Crystal	Case	Method	Remark	Result
Ir(111)-(2×2) with 0.25 ML of O in fcc sites	N atom (bonded to 2 C and Hf; one of 2 alike) of intact adsorbed Hf(NMe2)4, coverage 0.98 per nm²	r2SCAN on r2SCAN+rVV10 geometries	-	ground-state Bader charge of N -1.29 e; q_Bader(N) with the core hole (hole charge included) -1.19 e; extra electrons in the adsorbate's Bader volumes with the core hole relative to the ground state (overestimate of charge transfer) 0.54; initial-state N 1s CLS range over like atoms (max − min) 0.11 eV
α-cristobalite SiO2(101) with 4.9 single silanols per nm²	N atom (in a molecule with no bond to the surface; bonded to H and 2 C; donating an H bond to O) of intact adsorbed imidazole, coverage 0.61 per nm²	r2SCAN on r2SCAN+rVV10 geometries	-	ground-state Bader charge of N -1.38 e; q_Bader(N) with the core hole (hole charge included) -1.28 e; extra electrons in the adsorbate's Bader volumes with the core hole relative to the ground state (overestimate of charge transfer) 0.09
hydroxylated (-111) surface of monoclinic HfO2 with 2.3 terminal and 2.3 bridging OH groups per nm²	N atom (bonded to H and 2 C, and to Hf of the surface; donating an H bond to O) of intact adsorbed HNMe2, coverage 0.76 per nm²	r2SCAN on r2SCAN+rVV10 geometries	-	ground-state Bader charge of N -1.24 e; q_Bader(N) with the core hole (hole charge included) -1.21 e; extra electrons in the adsorbate's Bader volumes with the core hole relative to the ground state (overestimate of charge transfer) 0.18
amorphous Al2O3 with a surface OH density of 7.2 nm⁻²	N atom (bonded to 3 H, and to Al of the surface) of intact adsorbed NH3, coverage 0.90 per nm²	r2SCAN on r2SCAN+rVV10 geometries	one small patch, and a learned potential made the glass; the surface is metastable, as it has a lower form	ground-state Bader charge of N -1.34 e; q_Bader(N) with the core hole (hole charge included) -1.33 e; extra electrons in the adsorbate's Bader volumes with the core hole relative to the ground state (overestimate of charge transfer) 0.11
beta-Si3N4	substitutional tin on the silicon site (Sn_{Si}), charge -2	r2SCAN	-	average net Bader charge of 3 nitrogen atoms at a distance of 1.8 Å from the defect centre -2.15 e; net Bader charge of one nitrogen atom located 2.7 Å from the centre of the defect -2.20 e; average net Bader charge of 4 silicon atoms at a distance of 2.9 Å from the defect centre 3.08 e; net Bader charge of one nitrogen atom located 2.9 Å from the centre of the defect -2.31 e; average net Bader charge of 2 silicon atoms at a distance of 3.0 Å from the defect centre 3.08 e; average net Bader charge of 2 nitrogen atoms at a distance of 3.6 Å from the defect centre -2.32 e
bare, unpassivated (110) NiAl	N atom (bonded to 2 C and Si) of intact adsorbed SiH2(NMe2)2, coverage 1.08 per nm²	r2SCAN on r2SCAN+rVV10 geometries	-	ground-state Bader charge of N -1.57 e
α-GaN	complex of substitutional phosphorus on the nitrogen site and a hydrogen interstitial defect (P_{N}–H_{i}), charge +1, atom: N with 1 H at 1.02 Å and 3 Ga at 1.95 to 1.98 Å, 1.0 Å from the defect	r2SCAN	-	ground-state Bader charge of N -1.48 e; Δq_Bader(N) relative to the pristine bulk 0.13 e
bare TiN(100)	N atom (bonded to 2 C and Hf, and to Ti of the surface; N-C 1.46 Å, N-Hf 2.10 Å, N-surface Ti 2.39 Å) of intact adsorbed Hf(NMe2)4, coverage 0.86 per nm²	r2SCAN on r2SCAN+rVV10 geometries	-	ground-state Bader charge of N -1.30 e
AlN(0001) with NH3 adsorbed on a quarter of the first-layer Al atoms and NH2 on all the others	surface N atom (bonded to 2 H, and to Si of the adsorbate; donating an H bond to N; 2.8 Å above the adsorbate-free surface's top heavy atom) beside reacted Si2Cl6 (split into Cl5H2NSi2 (with NH2 from the slab, with no bond to the surface) and Cl (on Al)), coverage 1.00 per nm²	r2SCAN on r2SCAN+rVV10 geometries	the slab has an unscreened polarization field; other products may be lower	ground-state Bader charge of N -1.72 e; q_Bader(N) with the core hole (hole charge included) -1.46 e
TiN(001)/a-ZrO2/TiN(001) (+5.2 O/nm²)	N atom (bonded to 6 Ti at 2.10 to 2.12 Å; 4.3 Å into the electrode from the electrode's outer plane) in a stack	r2SCAN	one small model of the interface	ground-state Bader charge of N -1.85 e
bare CoSi2(111), ending in a Si-Co-Si trilayer	N atom (bonded to N, and to Co of the surface) of intact adsorbed N2, coverage 0.91 per nm²	r2SCAN on r2SCAN+rVV10 geometries	-	ground-state Bader charge of N -0.54 e; q_Bader(N) with the core hole (hole charge included) -0.82 e; extra electrons in the adsorbate's Bader volumes with the core hole relative to the ground state (overestimate of charge transfer) 0.91